Computed values

formula  symmetry  system  functional  remark  computed band gap [eV]  measured
Mg2GeSnO6  Cc  +1.5% biaxial strain in the (100) plane, other dimensions held  hybrid DFT (HSE06)  -  3.79  -
Al₂TlKF₈  Cmmm, #65  +1% (001) biaxial strain  HSE06@PBE  -  6.37  -
Al6C5  C2/m  -  DFT (PBEsol)  -  0.00  -
Ge₅SnSiC₅  Pm, #6  +1% [010] uniaxial strain, lateral dimensions fixed  DFT (PBEsol)  -  0.00  -
Ag₂H₂OTe  Pm, #6  -  hybrid DFT (HSE06)  doubtful: the step to a band edge, which was taken from another method's bands, may not hold here  0.71  -
face-centered cubic W  -  -  LDA (VWN)  -  0.00  W (phase not stated): band gap 0 eV (a metal, no gap)
anatase-type ZrO2  I41/amd  -  HSE06@PBE  -  5.83  ZrO2 (phase not stated): band gap 5.8 eV
ordered Sn₀.₂₅Si₀.₂₅Ge₀.₅  Pmm2, #25  -2% (010) biaxial strain  DFT-LDA  -  0.00  -